amorphous In-Ga-Zn oxide (In:Ga:Zn = 1:3:6), Zn atom (neighbours O at 1.95, 1.97 and 2.12 Å; H at 1.57 Å; nearest metal Zn at 2.79 Å; 1.57 Å from the defect) at interstitial H (charge -1; as H on metal; nearest metals Zn at 1.6 Å, Zn at 1.9 Å, Zn at 2.7 Å, Ga at 2.9 Å and Zn at 3.3 Å)
functional: LAK ΔSCF on r2SCAN geometries
remark: not checked against measurements; a learned potential made the glass; usually not the lowest form at this charge; includes a lasting rearrangement of the glass; without the cell's charged background, about 0.2 eV higher per unit of positive charge
core-level Zn 2p binding-energy shift (relative to its element's mean in the defect-free film): 0.08 eV

a-SiO2-coated a-InGaZnO4, Zn atom (bonded to 4 O at 1.92 to 2.08 Å; 4.5 Å from the defect's centre; 1.4 Å into the amorphous SiO2 from the interface) at an O vacancy with added N (charge +5; 2.1 Å into the amorphous InGaZnO4 from the interface) in a stack
functional: r2SCAN ΔSCF on HSE06 geometries
remark: atoms' shifts narrowly missed their lab check; one small model of the interface; includes a wider rearrangement of the stack; an unsure alignment; atoms move off their sites; the passivant doesn't stay bonded at the defect; includes this model's interface dipole
core-level Zn 2p binding-energy shift (relative to the mean line inside the amorphous InGaZnO4 without the defect): 1.75 eV

amorphous 3:2:1 indium-gallium-zinc oxide, random atom, defect-free
functional: HSE06 ΔSCF on r2SCAN geometries
remark: not checked against measurements; a learned potential made the glass
core-level Zn 2p binding-energy shift (relative to its element's mean in the defect-free film, mean over 16 sites): -0.01 eV
core-level Zn 2p binding-energy shift (relative to its element's mean in the defect-free film, lowest of 16 sites): -0.47 eV
core-level Zn 2p binding-energy shift (relative to its element's mean in the defect-free film, highest of 16 sites): 0.33 eV
scatter (1σ) of the core-level Zn 2p binding-energy shift (over 16 sites): 0.21 eV
core-level Zn 2p binding-energy shift (relative to its element's mean in the defect-free film, mean over the 9 sites where it's bonded to 4 O): 0.10 eV
core-level Zn 2p binding-energy shift (relative to its element's mean in the defect-free film, mean over the 6 sites where it's bonded to 5 O): -0.18 eV

amorphous InGaZnO4, Zn atom (with a share of the trapped electrons; neighbours O at 2.08, 2.08, 2.08 and 2.30 Å; nearest metal Zn at 2.53 Å; 1.79 Å from the defect) at an O vacancy with one H 3.5 Å away (charge -1; as H on metal; the missing O was bonded to 3 In and 1 Zn; the metals nearest to the vacant site are Zn at 1.5 Å, Zn at 1.7 Å, Zn at 1.8 Å, Zn at 2.4 Å and Zn at 3.2 Å)
functional: LAK ΔSCF on r2SCAN geometries
remark: not checked against measurements; a learned potential made the glass; metals trap two of the electrons, and in HSE06 such forms are almost never as stable as charge +1; includes a lasting rearrangement of the glass; without the cell's charged background, about 0.2 eV higher per unit of positive charge
core-level Zn 2p binding-energy shift (relative to its element's mean in the defect-free film): -0.05 eV

amorphous 3:1:2 indium-gallium-zinc oxide, nearest metal to an H on metal at an O vacancy holding two H (charge 0)
functional: HSE06 ΔSCF on r2SCAN geometries
remark: not checked against measurements; a learned potential made the glass; some sites include a lasting rearrangement of the glass
core-level Zn 2p binding-energy shift (relative to its element's mean in the defect-free film, mean over 5 sites where that is Zn): 0.00 eV
core-level Zn 2p binding-energy shift (relative to its element's mean in the defect-free film, lowest of 5 sites where that is Zn): -0.35 eV
core-level Zn 2p binding-energy shift (relative to its element's mean in the defect-free film, highest of 5 sites where that is Zn): 0.49 eV
scatter (1σ) of the core-level Zn 2p binding-energy shift (over 5 sites where that is Zn): 0.30 eV

amorphous oxide of In and Zn in the atomic ratio 1:2, Zn atom (neighbours O at 1.97, 1.97 and 1.97 Å; H at 1.73 Å; nearest metal In at 3.00 Å; 1.73 Å from the defect) at an O vacancy with two H 4.3 Å away (charge 0; as two H on metals; the missing O was bonded to 4 In; the metals nearest to the vacant site are In at 2.2 Å, In at 2.7 Å, In at 2.7 Å, In at 2.9 Å and Zn at 3.0 Å)
functional: LAK ΔSCF on r2SCAN geometries
remark: not checked against measurements; a learned potential made the glass; includes a lasting rearrangement of the glass
core-level Zn 2p binding-energy shift (relative to its element's mean in the defect-free film): 0.11 eV

amorphous 2:1:3 indium-gallium-zinc oxide, Zn atom (neighbours O at 1.99, 2.01 and 2.07 Å; H at 1.66 Å; nearest metal Zn at 2.88 Å; 1.66 Å from the defect) at interstitial H (charge -1; as H on metal; nearest metals Zn at 1.7 Å, Zn at 1.7 Å, Zn at 2.6 Å, Zn at 2.7 Å and Zn at 3.0 Å)
functional: LAK ΔSCF on r2SCAN geometries
remark: not checked against measurements; a learned potential made the glass; usually not the lowest form at this charge; includes a lasting rearrangement of the glass; without the cell's charged background, about 0.2 eV higher per unit of positive charge
core-level Zn 2p binding-energy shift (relative to its element's mean in the defect-free film): 0.13 eV

amorphous oxide of In and Zn in the atomic ratio 1:5, Zn atom (with a share of the trapped electrons; neighbours O at 1.93 and 1.96 Å; nearest metal Zn at 2.51 Å; 1.59 Å from the defect) at an O vacancy with one H 2.7 Å away (charge -1; as H on metal; the missing O was bonded to 4 Zn; the metals nearest to the vacant site are Zn at 1.6 Å, Zn at 1.7 Å, Zn at 1.7 Å, Zn at 2.8 Å and Zn at 3.1 Å)
functional: LAK ΔSCF on r2SCAN geometries
remark: not checked against measurements; a learned potential made the glass; metals trap two of the electrons, and in HSE06 such forms are almost never as stable as charge +1; without the cell's charged background, about 0.2 eV higher per unit of positive charge
core-level Zn 2p binding-energy shift (relative to its element's mean in the defect-free film): 0.47 eV